AlTi2N (P6_3/mmc, #194), cobalt diffusing by the vacancy mechanism, replacing aluminum, with an aluminum-site vacancy as its partner
functional: PBEsol on r²SCAN geometries
Co magnetic moment at the saddle point: 0.41 μB